formula, system, theory, calculated Eg [eV]
GdVO4 (gadolinium vanadate), "(100) surface slab, thickness of about 7 Å, with substitution of the outermost O by S", HSE06, 2.6